Crystal  Space group  Case  expt.  Theory  Remark  Result
cubic Ta4Co3Ru5Al4  P-43m, no. 215  -  -  DFT-LDA  -  net spin moment 0.10 μB per atom
orthorhombic strontium carbonate  Imm2, no. 44  Si dopant on a C site, 1/8 substitution  -  DFT-LDA  doubtful: it includes the strain energy of another functional's geometry  substitution energy -1.45 eV
MoSi2-type Ti2Pd  I4/mmm, no. 139  Y dopant on a Pd site, 1/9 substitution  -  r2SCAN meta-GGA  -  substitution energy 3.18 eV
orthorhombic NbPtSi(001) slab  Pnma, no. 62  t_film = 3.7 Å  -  HSE06 hybrid DFT  doubtful: it includes the strain energy of another functional's geometry  specific surface energy 2.23 J/m²
hexagonal Ca2Cu3Zn(10-10) slab  P63/mmc, no. 194  t_film = 13.8 Å  -  r2SCAN meta-GGA  -  work function φ 2.54 eV
monoclinic Sc6Se2S3  C2/m, no. 12  P dopant on a S site (site 2 of 2), 1/9 substitution  -  DFT-LDA  -  density of states N(E) averaged over approximately E_F ± 0.4 eV 0.536 states/eV per atom
monoclinic AuAsTe(010) slab  Cm, no. 8  t_film = 6.0 Å  -  PET-OMAD-S (machine-learned potential)  -  specific surface energy 0.43 J/m²
rhabdophane-type lanthanum orthophosphate  -  Si dopant on a P site, 1/6 substitution  undoped LaPO4 (P21/c): band gap = 8.7 eV  HSE06 hybrid DFT  -  computed widest band gap in the vicinity of the Fermi level 5.917 eV; computed gap between the highest occupied and lowest unoccupied levels 0.905 eV; total magnetic moment per cell 1 Bohr magnetons; maximum atom-resolved spin moment 0.215 Bohr magnetons
rhombohedral B13C2  R-3m, no. 166  -  -  HSE06 hybrid DFT  -  density of states N(E) averaged over approximately E_F ± 0.4 eV 0.178 states/eV per atom
orthorhombic CaMg5Cu2(010) slab  Immm, no. 71  t_film = 4.1 Å  -  r²SCAN+rVV10  doubtful  density of states N(E) averaged over approximately E_F ± 0.2 eV 0.766 states/eV per atom
monoclinic Cu4Al(010) slab  P21/m, no. 11  t_film = 8.3 Å  -  DFT-LDA  -  density of states N(E) averaged over approximately E_F ± 0.2 eV 0.340 states/eV per atom
orthorhombic Cu2GeS2Se  Imm2, no. 44  Zn dopant on a Cu site, 1/10 substitution  -  HSE06 hybrid DFT  -  substitution energy -0.09 eV